According to hybrid DFT (HSE06), a (100) slab of Zn2Ge3O8 (about 10 Å thick (on the ordered crystal's own axes), with Mg for the outermost Zn) has a theoretical band gap of 4.53 eV.

At the hybrid DFT (HSE06) level, a F dopant on an O site (site 1 of 2) in Zn2CaTeO6 (R3) (1 in 24) (remark: doubtful: the result may have an error that comes from the set-up or the analysis) shows a mean distance from the doped site to its 2 nearest neighbours of 2.140 Å.

At the DFT-PBEsol level, a (100) slab of Zn2AgPt2 (about 7 Å thick (on the ordered crystal's own axes), with Ni for the outermost Pt) shows a work function of 4.34 eV.

At the PET-OMat-S (machine-learned potential) level, a W dopant on a Sn site in L12 SnPd3 (1 in 8) shows a substitution energy of 1.98 eV.

At the DFT-PBEsol level, Au7AgIn6Sn2 (Pmm2) shows a density of states within about 0.4 eV of the Fermi level of 0.324 states/eV per atom.

According to DFT (r2SCAN), CuNiYLa(0 1 0) surface (Amm2) (7.5 Å film) has a work function of 3.00 eV.

According to hybrid DFT (HSE06), the (110) surface of HfPd4Zn5 (P4/mmm) (6.5 Å film) (remark: doubtful: it includes the strain energy of another functional's geometry) has a surface energy of 1.32 J/m2.

According to EAM (force field), Cu5Co2 (C2/m) (remark: without LO-TO splitting) has a top optical phonon of 290 cm-1.

According to hybrid DFT (HSE06), CaBaSb(1 0 0) surface (P4/nmm) (12.3 Å film) has a density of states within about 0.2 eV of the Fermi level of 0.795 states/eV per atom.

According to DFT-PBEsol, a (100) slab of SnTe5 (about 11 Å thick) (remark: doubtful) has a density of states within about 0.2 eV of the Fermi level of 0.497 states/eV per atom.

According to DFT (r2SCAN), a neutral vacant Ru site in Al3Ru4Mo (P4/mmm) (32-atom cell, from the pure elements) has a defect formation energy of 2.37 eV.

At the PET-OMat-S (machine-learned potential) level, CsK2Br3 (Immm) shows an energy of formation of -1.87 eV/atom.

According to DFT (r2SCAN), Ti2NbVO8 (Immm) has a largest spin moment on one atom of 1.548 μB.

At the r2SCAN+D3(BJ) level, Pb substituting for Pt in 1T-PtSe2 (P-3m1) (1 in 9) shows a substitution energy of 1.10 eV.

According to r2SCAN+SOC, InCuSc(10-10) surface (P-62m) (6.3 Å film) has a density of states within about 0.2 eV of the Fermi level of 0.827 states/eV per atom.

According to DFT (r2SCAN), a neutral vacant Ga site in GaMn2W (Fm-3m) (32-atom cell) has a density of states within about 0.4 eV of the Fermi level of 0.507 states/eV per atom, a spin polarisation near the Fermi level of -0.14 %, a net spin moment of the cell of 42.68 μB and a largest spin moment on one atom of 3.520 μB.

According to DFT-PBEsol, a Se dopant on a Cl site in CuKFCl2 (I4/mcm) (1 in 12) (remark: doubtful: it relaxed to a cell whose proportions differ from the given one's by over 8%) has a density of states within about 0.4 eV of the Fermi level of 0.348 states/eV per atom.

At the DFT-PBEsol level, Ag2La2O5(1 0 0) surface (C2/m) (12.3 Å film) shows a surface energy of 0.59 J/m2.

At the WC level, orthorhombic perovskite YLaO3(0 0 1) surface (11.7 Å film) shows an ionization energy of 4.67 eV.

According to PBEsol+DMFT, a S dopant on an O site in SnCrO2 (R-3m) (1 in 14) has a largest lasting moment of a d shell in the paramagnet of 2.961 μB and a largest instantaneous moment of a d shell of 3.116 μB.

At the optB88-vdW level, NbRbS3(0 1 0) surface (Cmc2_1) (6.1 Å film) (remark: doubtful: it includes the strain energy of another functional's geometry) shows a surface energy of 0.31 J/m2.

At the r2SCAN+D3(BJ)+SOC level, Cu5Au(1 0 0) surface (Cmmm) (11.0 Å film) (remark: doubtful: it includes the strain energy of another functional's geometry) shows a surface energy of 2.10 J/m2.

At the r2SCAN+SOC level, IrRu3(11-20) surface (P-6m2) (8.1 Å film) (remark: doubtful: it includes the strain energy of another functional's geometry) shows a surface energy of 3.62 J/m2.

At the TASK level, Ga2AuBa (Cmcm) shows a theoretical band gap of 0.00 eV.

According to HISS+SOC, an Al dopant on a Ga site (next to 1 Ga and 3 Se) in a sheet of Ga3TeSeS (1 in 18) (remark: doubtful) has an ionization energy of 5.84 eV.

According to rVV10, a 2D slab of Mo2NbTa2S10 (Cm) (1 layer) has an energy of formation of -0.99 eV/atom.

According to DFT (r2SCAN), the neutral N interstitial in ZrScP2 (R-3m) (52-atom cell, from the pure elements) has a defect formation energy of 1.09 eV.

According to TASK, Mo2S2SeTe (C2/m) (remark: doubtful) has a mean electron mass of 0.63 m_e.

According to rVV10, HfNb2Te6 (C2/m) has a theoretical band gap of 0.00 eV.

According to hybrid DFT (HSE06), the (100) surface of Au8Ga3Sn2 (C2/m) (20.0 Å film) has a work function of 4.43 eV.

At the DFT (LDA) level, the (101) surface of CaIr2Zn4 (I4/mmm) (4.1 Å film) shows a density of states within about 0.2 eV of the Fermi level of 0.452 states/eV per atom.

At the DFT (LDA) level, GaIrCaBa(11-20) surface (R3m) (6.5 Å film) (remark: doubtful: it includes the strain energy of another functional's geometry) shows a surface energy of 0.98 J/m2.